We ran DFT (PBE) on TiTa2W3 in P2/m, #10 and found that its formation energy is 0.0 eV/atom. When SnC2Si5 in Amm2 is calculated with DFT (PBE), the formation energy is 0.4 eV/atom. When Pt2GeSi in Pmn2_1, #31 is calculated with DFT (PBE) (remark: doubtful: it includes the strain energy of another functional's geometry), the formation energy is -0.5 eV/atom. When SiGe5 in P2_1, #4 is calculated with RPBE, the formation energy is 0.2 eV/atom. We ran DFT (r2SCAN) on Zr3N4 in I-43d and found that its formation energy is -1.6 eV/atom. We ran DFT (r2SCAN) on GeSb2Se4 in R-3m, #166 (remark: doubtful: it includes the strain energy of another functional's geometry) and found that its formation energy is 0.0 eV/atom. When ScIn3Si4O14 in C2, #5 is calculated with DFT (PBEsol), the formation energy is -2.6 eV/atom. When Na6CdBr8 in Fm-3m, #225 is calculated with PBE+D3(BJ) (remark: doubtful: it includes the strain energy of another functional's geometry), the formation energy is -1.6 eV/atom. We ran DFT (PBEsol) on In2Ga4N3As3 in Cm and found that its formation energy is 0.0 eV/atom. We ran DFT (r2SCAN) on MgZnO2 in R3m, #160 and found that its formation energy is -2.2 eV/atom. We ran LAK on TiW2NiGe8 in Pm, #6 (remark: doubtful: it includes the strain energy of another functional's geometry) and found that its formation energy is 0.1 eV/atom. We ran MS2 on In2AlN2As in Cm, #8 (remark: doubtful: it includes the strain energy of another functional's geometry) and found that its formation energy is -0.2 eV/atom. When Sc3AlInN5 in Imm2, #44 is calculated with PET-MAD-S 1.6 (machine-learned potential), the formation energy is -1.5 eV/atom. When a two-dimensional crystal of ZrTiN2Cl2 in P2/m, #10 (number of layers: 1) is calculated with PBE+D3(BJ), the formation energy is -1.7 eV/atom. When a sheet of Ge2SSe in P21/m (1 layer) is calculated with DFT (PBE) (remark: doubtful: it includes the strain energy of another functional's geometry), the formation energy is -0.2 eV/atom. When LaAlRu in Imma, #74 is calculated with DFT (r2SCAN) (remark: doubtful: it includes the strain energy of another functional's geometry), the formation energy is -0.5 eV/atom.